Computed values

VFeCoGe in P4mm by DFT (PBEsol) (remark: without LO-TO splitting) => maximum zone-center phonon frequency (no LO-TO splitting) 317 cm-1
SnNi<sub>2</sub>PtSc<sub>4</sub> in R-3m by MACE-MPA-0 (machine-learned potential) (remark: without LO-TO splitting) => maximum zone-center phonon frequency (no LO-TO splitting) 227 cm-1
YIn2AlN4 in C2/m by PET-OMat-S (machine-learned potential) (remark: without LO-TO splitting) => maximum zone-center phonon frequency (no LO-TO splitting) 606 cm-1
Sn7Te in Fm-3m by DFT (PBEsol) (remark: without LO-TO splitting) => maximum zone-center phonon frequency (no LO-TO splitting) 98 cm-1